crystal; space group; theory; remark; E_form [eV atom⁻¹]
lead zinc selenide PbZn4Se5; I-4m2; GGA-PBEsol; -; -0.5
Mn3CoPtNi5; Pm; PET-OMat-S (machine-learned potential); -; -0.1
LuNbO4 (lutetium orthoniobate); I41/amd; WC; doubtful: it includes the strain energy of another functional's geometry; -3.1
BeCu4S5; R3m; r²SCAN; -; -0.5